First-principles data

ThRu<sub>4</sub>B<sub>4</sub> (space group I4<sub>1</sub>/acd, tetragonal) / r2SCAN / avg. Im ε<sub>inter</sub> for λ from 800 to 2500 nm 28
Ti<sub>3</sub>Ni<sub>2</sub>Ga<sub>3</sub> (space group P-62m, hexagonal) / r2SCAN / avg. Im ε<sub>inter</sub> for λ from 800 to 2500 nm 41
Rh<sub>3</sub>Pb<sub>2</sub>Se<sub>2</sub> (space group R-3m, rhombohedral) / r2SCAN / avg. Im ε<sub>inter</sub> for λ from 800 to 2500 nm 32
Y4PtTeS2 (space group P2/m) / r2SCAN / avg. Im ε<sub>inter</sub> for λ from 800 to 2500 nm 20
Au<sub>7</sub>InAl<sub>2</sub> (space group I4/mmm, tetragonal) / r2SCAN / avg. Im ε<sub>inter</sub> for λ from 800 to 2500 nm 65
Ti<sub>4</sub>CSb (space group C2/c, monoclinic) / r2SCAN / avg. Im ε<sub>inter</sub> for λ from 800 to 2500 nm 35
ZrNbGeC (space group P-3m1, trigonal) / r2SCAN / avg. Im ε<sub>inter</sub> for λ from 800 to 2500 nm 34
ordered CuIn<sub>0.5</sub>Al<sub>1.5</sub> (space group P-4m2, tetragonal) / r2SCAN / avg. Im ε<sub>inter</sub> for λ from 800 to 2500 nm 14
Cu<sub>2</sub>AgZn (space group Cmcm, orthorhombic) / r2SCAN / avg. Im ε<sub>inter</sub> for λ from 800 to 2500 nm 20
MgIrGa<sub>4</sub> (space group Pmma, orthorhombic) / r2SCAN / avg. Im ε<sub>inter</sub> for λ from 800 to 2500 nm 23
Sr<sub>2</sub>InSbP (space group P2<sub>1</sub>/m, monoclinic) / r2SCAN+rVV10 / avg. Im ε<sub>inter</sub> for λ from 800 to 2500 nm 3.8
Au<sub>2</sub>ZnAl<sub>6</sub> (space group Immm, orthorhombic) / r2SCAN / avg. Im ε<sub>inter</sub> for λ from 800 to 2500 nm 14
Sc<sub>4</sub>Ir<sub>2</sub>Ga (space group R-3m, rhombohedral) / r2SCAN / avg. Im ε<sub>inter</sub> for λ from 800 to 2500 nm 31
Pd<sub>4</sub>Au<sub>5</sub>Zn (space group P4/mmm, tetragonal) / r2SCAN / avg. Im ε<sub>inter</sub> for λ from 800 to 2500 nm 34
Sr8Al (space group I4/mmm) / r2SCAN / avg. Im ε<sub>inter</sub> for λ from 800 to 2500 nm 31
La<sub>4</sub>P<sub>3</sub>S (space group Cmmm, orthorhombic) / r2SCAN+rVV10 / avg. Im ε<sub>inter</sub> for λ from 800 to 2500 nm 0.49